Within r2SCAN meta-GGA, the Ni₆SnTeSe(100) surface (I4mm, No. 107) (3.7 Å thick) is found to have a work function Φ of 4.51 eV.

The (10-10) surface of Y3NiIn3Sn2 (P-62m) (6.5 Å film) was studied in vdW-DF2, where its work function Φ equals 3.43 eV.

The (110) surface of Ba3Zn2Ge4 (C2/m) (8.2 Å film) was studied in vdW-DF3-opt2, where its work function Φ equals 3.16 eV.

the La₅RuSe₄(110) surface (I4/m, No. 87) (13.4 Å thick) was studied in DFT (PBEsol), where its work function Φ equals 2.82 eV.